{"formula": "NiCp(NO) adsorbed on Al/Ni-terminated NiAl(110) precovered with 2.1 CH3CH(CH2)CH3 per nm²", "case": "simulation cell of 0.94 nm² in the surface plane", "xc": "r2SCAN+rVV10//rev-vdW-DF2", "remark": "the same calculation in rev-vdW-DF2 missed its lab check on clean surfaces", "adsorption energy E_ads (negative = bound) [eV]": -2.82, "change in E_ads with respect to the pristine surface (positive = less strongly bound) [eV]": -0.32}